Calculated properties

HSE06 gives a neutral Si vacancy (site 4 of 4) in Ge3Si7 (I-4m2) (50-atom cell) a calculated energy gap between occupied and unoccupied states of 0.096 eV.
r2SCANh gives the Zr_Mg defect in MgGeO3 ilmenite (1 in every 8 substituted) a calculated energy gap between occupied and unoccupied states of 2.637 eV.
HSEsol gives In4NP3 (Amm2) a calculated energy gap between occupied and unoccupied states of 0.054 eV.
HSE06 predicts that Sr2CuSi2O7 (P-421m) has a calculated energy gap between occupied and unoccupied states of 3.704 eV and a highest spin magnetic moment among all atomic sites of 0.789 μ_B.
HSE06 gives the As_Sn defect in rock salt SnSe (1 in every 16 substituted) a calculated energy gap between occupied and unoccupied states of 0.000 eV and a calculated max. energy gap near E_F of 0.240 eV. In the lab, undoped SnSe (orthorhombic distorted rock salt) shows a band gap of 0.9 eV (300 K, indirect).
WC gives Ga3Cr (P4_2/mnm) a calculated energy gap between occupied and unoccupied states of 0.109 eV.
r²SCAN gives the V_C⁰ defect (site 4 of 6) in Ti3HfSi2C6 (P3m1) (calculated in a cell of 48 atoms) a calculated energy gap between occupied and unoccupied states of 0.000 eV.
SOGGA11 gives the V_Bi⁰ defect in BiCsO2 (C2/c) (calculated in a cell of 32 atoms) a calculated energy gap between occupied and unoccupied states of 0.382 eV.